DFT results

* wurtzite Al0.67Sc0.33N(0001) film sandwiched between Rh-terminated RhAl(001) electrodes under short-circuit conditions, 8 cation planes thick, ordered alloy with zigzag chains of the rarer cation, CsCl-type RhAl strained to fit the film, abrupt single-domain model, polarized from bottom to top, with one N moved from the film's outermost layer into the electrode at the top interface, one per 83 Å², neutral cell, planes counted from the interface that the polarization points away from: r2SCAN+rVV10 (remark: not checked against measurements; the electrode is strained by up to 5.3%) layer-resolved density of states at E_F for cation layer 7 0.017 per eV per cation, layer-resolved density of states at E_F for cation layer 8 0.058 per eV per cation
* a shorted capacitor of polar (Pca21) Hf0.5Zr0.5O2 (001) between W(110) electrodes, 8 cation planes thick, ordered alloy, bcc W strained to fit the film, abrupt single-domain model, polarization counted from cubic fluorite, polarized from bottom to top, with one added H atom between cation planes 1 and 2 from the bottom, one per 79 Å², neutral cell, planes counted from the interface that the polarization points away from: r2SCAN+rVV10 (remark: not checked against measurements) layer-resolved density of states at E_F for cation layer 7 0.0081 per eV per cation, layer-resolved density of states at E_F for cation layer 8 0.21 per eV per cation
* a shorted capacitor of polar (Pca21) Hf0.5Zr0.5O2 (001) between RuAl(110) electrodes, 8 cation planes thick, ordered alloy, CsCl-type RuAl strained to fit the film, abrupt single-domain model, polarization counted from cubic fluorite, with 1 O removed for each outermost cation at its top interface, polarized away from the top interface, planes counted from the interface that the polarization points away from: r2SCAN+rVV10 (remark: not checked against measurements) layer-resolved density of states at E_F for cation layer 7 0.0049 per eV per cation, layer-resolved density of states at E_F for cation layer 8 0.091 per eV per cation